First-principles data

ωB97M-V//ωB97X-D3(BJ) gives the reaction SiCl₃(NiPr₂)(g) → SiCl₂(NiPr₂)(g) + Cl(g) (remark: not checked against measurements) a BDE at 0 K of 4.85 eV.
ωB97M-V//ωB97X-D3(BJ) gives the gas-phase dissociation GaMe2(nPr) → GaMe(nPr) + CH3 (remark: not checked against measurements) a BDE at 0 K of 3.24 eV.
B2GP-PLYP-D3(BJ)//ωB97X-D3(BJ) gives the gas-phase dissociation SiH2(vinyl) → SiH(vinyl) + H (remark: not checked against measurements) a BDE at 0 K of 2.80 eV.
PBE0-D3(BJ)//ωB97X-D3(BJ) gives the C₂H₂ + F dissociation channel of the isolated CHF=CH molecule (parent molecule: 2-fluorovinyl radical) (remark: not checked against measurements) a BDE at 0 K of 2.19 eV.
PBE0-D3(BJ)//ωB97X-D3(BJ) gives the reaction ZnBr₂(g) → ZnBr(g) + Br(g) (remark: not checked against measurements) a BDE at 0 K of 3.78 eV.
B2GP-PLYP-D3(BJ)//ωB97X-D3(BJ) gives the splitting of RuI(g) into atomic ruthenium and atomic iodine (remark: not checked against measurements; includes a large, rough spin-orbit shift; an atom's spin-orbit lowering may be too small) a BDE at 0 K of 2.62 eV.
PBE0-D3(BJ)//ωB97X-D3(BJ) predicts that the gas-phase dissociation TaO(OMe) → TaO + OCH3 (remark: not checked against measurements) has a BDE at 0 K of 4.58 eV.
r²SCAN-D4//ωB97X-D3(BJ) gives the reaction In(O)H(g) → InH(g) + O(g) (remark: not checked against measurements) a BDE at 0 K of 3.59 eV.
ωB97M-V//ωB97X-D3(BJ) gives the gas-phase dissociation Hf(NMe2)(OH)2 → Hf(NMe2)(OH) + OH (remark: not checked against measurements) a BDE at 0 K of 5.41 eV.
PBE0-D3(BJ)//ωB97X-D3(BJ) gives the gas-phase dissociation SnCl2(OMe) → SnCl2 + OCH3 (remark: not checked against measurements) a BDE at 0 K of 1.23 eV.
B2GP-PLYP-D3(BJ)//ωB97X-D3(BJ) predicts that the gas-phase dissociation TiMeCl2 → TiCl2 + CH3 (remark: not checked against measurements) has a BDE at 0 K of 2.45 eV.
ωB97M-V//ωB97X-D3(BJ) gives the gas-phase dissociation TaCl5(py) → TaCl5 + pyridine (py: pyridine) (remark: not checked against measurements) a BDE at 0 K of 1.31 eV.
CCSD(T)//ωB97X-D3(BJ) predicts that the reaction SeH(NH₂)(g) → Se(NH₂)(g) + H(g) (remark: not checked against measurements) has a BDE at 0 K of 2.84 eV.
CCSD(T)//ωB97X-D3(BJ) predicts that the reaction TaO₂Br(g) → TaOBr(g) + O(g) (remark: not checked against measurements; a ground state's spin is unsure) has a BDE at 0 K of 7.04 eV.
CCSD(T)//ωB97X-D3(BJ) gives the gas-phase dissociation SeHMe → SeMe + H (remark: not checked against measurements) a BDE at 0 K of 3.18 eV.
r²SCAN-D4//ωB97X-D3(BJ) predicts that the reaction RuBr₂(CO)(g) → RuBr(CO)(g) + Br(g) (remark: not checked against measurements; a ground state's spin is unsure) has a BDE at 0 K of 3.20 eV.